DFT results

When Hg substituting for In (site 3 of 8) in In8P3As5 [P3m1] (1 in 24) is calculated with MS1 (remark: doubtful: it includes the strain energy of another functional's geometry), the energy of substitution is 1.14 eV.
We ran PET-OMat-S (machine-learned potential) on a Ca_La center (site 1 of 3) in La5Ru2Ga [Fmmm, #69] (1 of 20 replaced) and found that its energy of substitution is 0.37 eV.
When LaPdNiSb2 [P4/nmm, #129] is calculated with PET-OMat-S (machine-learned potential), the minimum optical phonon frequency ω_min at the Γ point (imaginary modes negative) is 31.41 cm⁻¹.
We ran DFT (r2SCAN) on a Cr_Ti center in corundum-type Ti2O3 (with 25% chromium) and found that its spin polarization ratio near the Fermi energy is 7.77 % and its total spin moment per cell is 2.138 Bohr magnetons.
When Pb4CdSe2Te3 [Cm, #8] is calculated with DFT-PBEsol, the volume is 30.0 Å³ per atom.
When a Bi_W center (next to 1 C and 5 N) in NbW3CN3 [Cm, #8] (1 of 9 replaced) is calculated with DFT-PBEsol, the energy of substitution is 5.11 eV.
We ran hybrid DFT (HSE06) on a neutral Al_Y center (next to 2 Al and 5 Ga) in ordered YGa0.75Al0.25 [Pmm2, #25] (periodic cell with 32 atoms) and found that its mean density of states in a window of roughly ±0.4 eV centred on EF is 0.546 states/eV per atom.
We ran hybrid DFT (HSE06) on In3Ga2P4Sb(010) surface [Cm, #8] (d_slab = 4.1 Å) and found that its computed smallest direct gap is 2.392 eV.
When Y2Pt6P(0001) surface [R-3m, #166] (d_slab = 11.3 Å) is calculated with HSE03, the mean density of states in a window of roughly ±0.2 eV centred on EF is 0.181 states/eV per atom.
When a nanosheet of AlCl3 [R-3, #148] (4-layer stack) is calculated with HLE17, the electron affinity χ is 3.52 eV.
When Ba3TaN3 [Cmcm, #63] is calculated with DFT (r2SCAN), the computed bandgap is 0.66 eV.
We ran DFT (r2SCAN) on a Cu_Co center in CoWP2 [P6_3/mmc, #194] (1 of 8 replaced) and found that its lattice parameter a is 3.303 Å, its lattice parameter c is 11.18 Å, its average of the 6 shortest interatomic distances from the doping site is 2.341 Å and its change in average atomic volume is 1.040 %.